When SnSiGe2 (P3m1) (+1.5% uniaxial strain along [11-20]) is calculated with LDA, the electronic DOS in a window of about ±0.2 eV centered on the Fermi energy is 0.065 states/eV per atom, the strain energy per atom is 1.593 meV per atom and the stress along the uniaxial loading direction (positive for tension) is 1.540 GPa.
Experimentally, GeSb2Te4 (stable, layered, R-3m) has a density of 6.467 g/cm³ (calculated from lattice parameters). We ran PBE on GeSb2Te4 (I-4m2) and found that its mass density is 6.095 g/cc, its mean nearest-neighbour distance is 3.021 Å, its unit-cell parameter a is 6.102 Å, its cell length c is 12.10 Å and its mean first-shell distance at the Te site is 3.046 Å.
We ran r2SCAN on Al2ScLaO6 (I-42m) and found that its E_f is -3.48 eV per atom.
When BaSb2O6 (P-31m) ((0001) in-plane biaxial strain of +1.2%) is calculated with PBE, the softest optical mode frequency at q = 0 (negative if unstable) is 84.30 1/cm.
When PbSi (F-43m) is calculated with PBE, the electronic DOS in a window of about ±0.2 eV centered on the Fermi energy is 0.115 states/eV per atom and the relative energy E_rel (reference: I-4m2 structure) is -116.5 meV per atom.
When Pb4C3Ge (Amm2) is calculated with SCAN, the electronic DOS in a window of about ±0.2 eV centered on the Fermi energy is 0.183 states/eV per atom.
We ran r2SCAN on NbTaNa2O6 (Fm-3m) (+2% strain along the [110] axis, no transverse cell relaxation) and found that its computed minimum direct band gap is 2.287 eV.
When Fe3MnB4 (Pm) ((001) in-plane biaxial strain of -2%) is calculated with PBE, the net magnetization is 0.69 Bohr magnetons per atom.
When Zn5S3Se2 (I-4m2) is calculated with LDA (remark: doubtful: it includes the strain energy of another functional's geometry), the E_f is -0.82 eV per atom.
We ran PBE+D3(BJ) on BiSbI (Cm) and found that its mean first-shell distance at the I site is 2.967 Å.
When Cu3Zn7 (C2) is calculated with revPBE, the computed energy band gap is 0.00 eV.
Experiment gives MoGe2 (I4/mmm) a = 3.313, c = 8.195 Å (β, X-ray diffraction) and a density of 8.91 g/cm³ (β, MoSi2 type, X-ray). When beta-MoGe2 is calculated with r2SCAN, the unit-cell parameter a is 3.319 Å, the cell length c is 8.195 Å, the mass density is 8.873 g/cc, the mean nearest-neighbour distance is 2.665 Å, the shortest Mo–neighbor distance in the first coordination shell is 2.695 Å and the maximum first-shell bond length around molybdenum is 2.772 Å.
We ran PBEsol on PbSnSi2O8 (Imm2) (at 5 GPa) and found that its unit-cell parameter a is 6.349 Å, its lattice constant b is 6.437 Å, its cell length c is 5.997 Å, its mass density is 6.912 g/cc and its mean nearest-neighbour distance is 1.808 Å.
When ZnCd5Te6 (P31m) (+2% biaxial strain in the (0001) plane) is calculated with Stillinger-Weber (force field), the strain energy per atom is 6.732 meV per atom and the direction-averaged in-plane stress σip (positive for tension) is 1.619 GPa.
When Cs2SiF6 (Fm-3m) (+1% uniaxial strain along [111]) is calculated with PBEsol, the strain energy per atom is 0.143 meV per atom and the stress along the uniaxial loading direction (positive for tension) is 0.185 GPa.
When A15-type V3Ge ([111] axis strained uniaxially by +3%) is calculated with AM05, the electronic DOS in a window of about ±0.2 eV centered on the Fermi energy is 1.456 states/eV per atom.
We ran MACE-MPA-0 (machine-learned potential) on EuCd2As2 (P-3m1) and found that its atomic volume is 25.5 Å^3/atom.
When Sn2S2SeTe (P3m1) is calculated with PBE+D3(BJ), the mass density is 5.726 g/cc, the mean nearest-neighbour distance is 2.753 Å, the unit-cell parameter a is 3.763 Å, the cell length c is 12.02 Å and the avg. NN distance at the Sn site (6 neighbors) is 2.853 Å.
We ran PBE on Pb6SnSeTe6 (R3m) and found that its E_f is -0.41 eV per atom.
We ran MACE-MPA-0 (machine-learned potential) on Y2Sc3AlN6 (C2/m) (at 10 GPa) and found that its atomic volume is 11.5 Å^3/atom.
We ran PBEsol on In2Al2PAs3 (Pmm2) and found that its bulk modulus is 67 GPa.
When ordered Sn0.5Si0.5O2 (C222_1) ([100] axis strained uniaxially by +1.6%) is calculated with revPBE+D3(BJ), the computed energy band gap is 3.13 eV.
When FeAs4 (C2/c) ((100) in-plane biaxial strain of +4.5%) is calculated with SevenNet-l3i5 (machine-learned potential), the strain energy per atom is 30.36 meV per atom and the direction-averaged in-plane stress σip (positive for tension) is 5.689 GPa.
When a two-dimensional structure of ReWO6 (under an in-plane biaxial strain of +0.5%) is calculated with PBEsol, the strain energy per atom is 0.792 meV per atom and the average in-plane stress (tensile positive) is 1.686 N/m.
When ordered Cs0.5Na0.5H (R-3m) is calculated with revTPSS (remark: doubtful: it includes the strain energy of another functional's geometry), the E_f is -0.16 eV per atom.
When NbCrO4 (Cmcm) is calculated with PBEsol (remark: doubtful: it includes the strain energy of another functional's geometry), the E_f is -2.42 eV per atom.
We ran PBE on TmCoAl (Amm2) and found that its atomic volume is 17.0 Å^3/atom.
We ran r2SCAN on a two-dimensional structure of ordered W0.5Mo0.5Te2 and found that its WF is 4.54 eV.
We ran MACE-MPA-0 (machine-learned potential) on Mg2HfGeO6 (R3) and found that its bulk modulus is 143 GPa.
When HfTi3NbN5 (R3m) is calculated with revPBE, the electronic DOS in a window of about ±0.2 eV centered on the Fermi energy is 0.410 states/eV per atom.
When Ga2AlN3 (Imm2) (+1% uniaxial strain along [010]) is calculated with PET-OMat-S (machine-learned potential), the strain energy per atom is 1.081 meV per atom and the stress along the uniaxial loading direction (positive for tension) is 2.948 GPa.
We ran WC on MgAg2Sc (Fm-3m) and found that its electronic DOS in a window of about ±0.2 eV centered on the Fermi energy is 0.663 states/eV per atom and its average electron speed at the Fermi level is 5.307 10⁵ m/s.